Within r²SCAN + SOC, Sr5(AsO4)3Cl [P63/m] is found to have a valence spin splitting of 0.00 meV, a valence spin splitting coefficient α of 0.00 eV Å, a conduction spin splitting of 0.00 meV and a conduction spin splitting coefficient α of 0.00 eV Å.
Within HSE06, V2NaO4 [C2/c, #15] is found to have a calculated band gap of 1.23 eV.
HfZr [C2/m] was studied in r2SCAN, where its mean Bader basin volume (Hf) equals 25.1 Å³ and its mean Bader basin volume (Zr) equals 20.8 Å³.
Within r2SCAN, Al3Ga2Ca2Ba [P63/mmc, #194] is found to have a states at the Fermi level of 0.31 per eV per atom.
Bi4Al7CrO18 [P2] was studied in r²SCAN+U, where its hole mass (at 15° from the normal to the ab plane) equals 4.5 m_e, its hole mass (along b) equals 12 m_e and its hole mass (at 15° from a) equals 14 m_e.
Within r²SCAN+U, Pb3FeF9·H2O [P-1, #2] is found to have a nearest neighbours (O–H) of 0.97 Å, a nearest neighbours (H–F) of 1.71 Å, a nearest neighbours (Fe–F) of 1.90 Å and a nearest neighbours (Pb–F) of 2.42 Å.
Within r²SCAN + SOC, Ac2O2S [P-3m1] is found to have a valence spin splitting of 0.00 meV, a valence spin splitting coefficient α of 0.00 eV Å, a conduction spin splitting of 0.00 meV and a conduction spin splitting coefficient α of 0.00 eV Å.
C2H14N2Nd2O16S4 [P21/c, #14] was studied in r²SCAN+rVV10, where its mean Bader basin volume (N) equals 12.6 Å³, its mean Bader basin volume (H) equals 3.2 Å³, its mean Bader basin volume (Nd) equals 15.9 Å³, its mean Bader basin volume (C) equals 8.0 Å³, its mean Bader basin volume (S) equals 8.4 Å³ and its mean Bader basin volume (O) equals 15.8 Å³.
Within r2SCAN, PdIr2Hf [P4/mmm, #123] is found to have a wavelength (dip in reflectance) of 540 nm and a reflectance (dip in reflectance) of 46 %.
Within HSE06, C15H9F3O2 [P21, #4] is found to have a calculated band gap of 4.03 eV.
Within r²SCAN+rVV10, CH3Cl [Cmc21, #36] is found to have a field gradient Vzz (C) of 5.15 ×10²¹ V/m², a field gradient's asymmetry (C) of 0.01, a field gradient Vzz (Cl) of 34.6 ×10²¹ V/m², a field gradient's asymmetry (Cl) of 0.01, a quadrupole coupling size (Cl) of 68.3 MHz and a highest NQR line (Cl) of 34.1 MHz.
Within r2SCAN, Pa2O2Se [P-3m1, #164] is found to have a permittivity at 633 nm (ε1) of -3.3 and a permittivity at 633 nm (ε2) of 8.9.
ReNaRbH9 [Pnma, #62] was studied in r2SCAN, where its electrons per atom (filled shells, Rb 4p) equals 6.0, its band centre from the valence band top (filled shells, Rb 4p) equals -8.38 eV, its electrons per atom (filled shells, Re 5d) equals 6.1, its band centre from the valence band top (filled shells, Re 5d) equals -1.17 eV, its electrons per atom (filled shells, H 1s) equals 1.2 and its band centre from the valence band top (filled shells, H 1s) equals -1.19 eV.
Within r2SCAN, PtNi2 [Pm, #6] is found to have a nearest neighbours (Ni–Ni) of 2.47 Å and a nearest neighbours (Ni–Pt) of 2.52 Å.
C2H5O6P [P21/c] was studied in r²SCAN+rVV10, where its mean Bader basin volume (C) equals 6.5 Å³, its mean Bader basin volume (H) equals 2.9 Å³, its mean Bader basin volume (P) equals 2.8 Å³ and its mean Bader basin volume (O) equals 16.5 Å³.
Within r²SCAN+rVV10, Sb-121 Mossbauer data on InSb2S4I [C2/m, #12] is found to have an isomer shift against InSb (Sb) of -6.99 mm/s, a quadrupole coupling (Sb) of 6.37 mm/s, a field gradient Vzz (Sb) of -14.5 ×10²¹ V/m² and a field gradient's asymmetry (Sb) of 0.49.
C12H16GaNO5W [P-1] was studied in r²SCAN+rVV10, where its volume equals 10.4 Å³ per atom.
Within r2SCAN, GaZn2Cu6 [C2/m, #12] is found to have an absorption of a small sphere in water (400 to 700 nm) of 22 μm²/μm³ and an absorption of a small sphere in water (700 to 1350 nm) of 1.4 μm²/μm³.
Within r²SCAN+U, CaMn4O8 [P-1] is found to have an electron effective mass of 1.70 electron masses.
Within r²SCAN+rVV10, C9H12N2O5 [P21, #4] is found to have a mean Bader basin volume (C) of 6.2 Å³, a mean Bader basin volume (H) of 4.7 Å³, a mean Bader basin volume (O) of 16.2 Å³ and a mean Bader basin volume (N) of 13.0 Å³.
IrBa6P2I3 [C2/m, #12] was studied in r²SCAN+rVV10, where its volume equals 38.6 Å³ per atom.
AuLaGe3 [I4mm, #107] was studied in r2SCAN, where its unscreened plasma energy of free electrons equals 5.22 eV, its least unscreened plasma energy over polarisations equals 2.87 eV, its lowest plasmon equals 13.72 eV, its plasmonic quality −ε1/ε2 at 633 nm equals 0.23, its sunlight absorbed by an opaque piece equals 35 % and its daylight through a 10 nm film equals 15 %.
Within r²SCAN+U, LiPbTiF6 [Cc] is found to have an electron effective mass of 16.00 electron masses.
AuPdSr [Imma, #74] was studied in r2SCAN, where its width of hyperbolic range equals 0.00 eV and its mean interband ε2 from 800 to 2500 nm equals 37.